Computed values

We ran r2SCAN+rVV10 on the Rh(111) surface carrying 4.0 adsorbed nitrogen atoms per nm², with no termination before adsorption (0.75 nm² slab cell) (remark: from a provisional projection; its electronic state is in doubt; r2SCAN+rVV10's magnetism here may be an artefact) and found that its mean ICOHP of the intact back bonds to Rh before the modification (surface Rh bonded to 1 N of the added atoms) is -1.27 eV and its mean ICOHP of the intact back bonds to Rh after the modification (surface Rh bonded to 1 N of the added atoms) is -1.07 eV.